| Formula | Case | Functional | Remark | Quadrupole coupling C_Q of ¹⁷O [MHz] | Field-gradient asymmetry η |
|---|---|---|---|---|---|
| InGaZnO4 in the amorphous state | O atom (of a hydroxyl; neighbours In at 2.19 Å (which has 6 O), In at 2.27 Å (5 O); H at 0.981 Å; 0.98 Å from the defect) at interstitial H (charge -1; as a hydroxyl; nearest metals Ga at 2.4 Å, In at 2.5 Å, In at 2.7 Å, In at 2.9 Å and In at 3.1 Å) | HSE06 on r2SCAN geometries | such values missed their lab check; a learned potential made the glass; metals trap two of the electrons, and in HSE06 such forms are almost never as stable as charge +1; includes a lasting rearrangement of the glass | -5.43 | 0.51 |